Simulation summary

r²SCAN+rVV10 gives CaHgSn (P63/mmc) a ΔHf of -0.55 eV atom⁻¹. DFT-r2SCAN gives Li₇Rh (P-6m2, #187) a magnetic moment per atom of 0.00 μ_B/atom. r²SCAN+U predicts that Li₃Ni₄O₈ (C2, #5) has a theoretical density of 4.74 g cm⁻³ and an energy relative to competing phases of 43 meV atom⁻¹. DFT-PBE predicts that ordered Cs₀.₅Rb₀.₅Au (P-62m, #189) has an atomic volume of 45.9 Å3/atom. DFT-r2SCAN predicts that La₂MnCo₃Si₄ (C222, #21) has an atomic volume of 16.6 Å3/atom. r²SCAN+rVV10 gives NaCaSbTe₃ (Cm, #8) a theoretical density of 4.93 g cm⁻³, an energy relative to competing phases of 26 meV atom⁻¹ and a cohesive energy per atom of 3.25 eV atom⁻¹. DFT-r2SCAN gives UNi₂Ga (P6₃/mmc, #194) a magnetic moment per atom of 0.00 μ_B/atom. PBE0 predicts that GdScWO₆ (P321, #150) has an atomic volume of 12.8 Å3/atom. DFT-r2SCAN predicts that Li2AuTl (F-43m) has a magnetic moment per atom of 0.00 μ_B/atom. DFT-PBE predicts that La₂Rh₉B₆ (P6/mmm, #191) has a calculated bandgap of 0.00 eV. DFT-r2SCAN gives CaEu₃Sb₃Te (Pm-3m, #221) an atomic volume of 33.8 Å3/atom. DFT-r2SCAN predicts that o-HfO₂ (Pca2₁, #29) has a ΔHf of -3.78 eV atom⁻¹. In experiments on HfO2 (phase not stated), the formation enthalpy is -1145 kJ/mol (298 K). DFT-r2SCAN predicts that Rb₂NaGdF₆ (I4/m, #87) (remark: the magnetic order is undecided) has a magnetic moment per atom of 0.70 μ_B/atom. DFT-r2SCAN gives TiOsIrGa (F-43m, #216) a ΔHf of -0.73 eV atom⁻¹. r²SCAN+rVV10 predicts that α-CsCl (Pm-3m, #221) has a calculated bandgap of 5.81 eV. Experimentally, it has a band gap of 8.2 eV. DFT-r2SCAN gives VRuP₂ (P-3m1, #164) a largest atom-resolved magnetic moment of 0.76 μ_B, a saturation magnetisation μ_0M_s of 0.00 T, a magnitude of the spin polarisation P at the Fermi energy of 0.0 % and an energy of the lowest non-ferromagnetic order relative to the ferromagnetic state of -16 meV per magnetic atom. r²SCAN+D4 gives AgI (R3m, #160) a magnetic moment per atom of 0.00 μ_B/atom. DFT-r2SCAN predicts that U₂BC (P2₁/m, #11) (remark: the magnetic order is undecided) has a largest atom-resolved magnetic moment of 1.16 μ_B, a saturation magnetisation μ_0M_s of 0.00 T, a magnitude of the spin polarisation P at the Fermi energy of 0.0 % and an energy of the lowest non-ferromagnetic order relative to the ferromagnetic state of -1 meV per magnetic atom. DFT-HSE06 gives CsRbInGa₂ (I4/mmm, #139) a calculated bandgap of 0.39 eV. DFT-r2SCAN predicts that Cs₅Al₂F₁₁ (P4/mmm, #123) has a theoretical density of 4.71 g cm⁻³, an energy relative to competing phases of 98 meV atom⁻¹ and a cohesive energy per atom of 4.48 eV atom⁻¹. DFT-PBE gives MnCo₃NiAl₃ (R-3m, #166) a largest atom-resolved magnetic moment of 2.84 μ_B, a saturation magnetisation μ_0M_s of 0.61 T, a magnitude of the spin polarisation P at the Fermi energy of 74 % and an energy of the lowest non-ferromagnetic order relative to the ferromagnetic state of 38 meV per magnetic atom. DFT-r2SCAN predicts that Ni₂SiP₃ (Pm, #6) has an atomic volume of 13.8 Å3/atom. DFT-HSE06 predicts that Ca₅S₄Br₂ (P-3m1, #164) has a calculated Eg^dir of 4.45 eV. HSEsol gives Li₅GaSe₄ (P-42m, #111) a magnetic moment per atom of 0.00 μ_B/atom.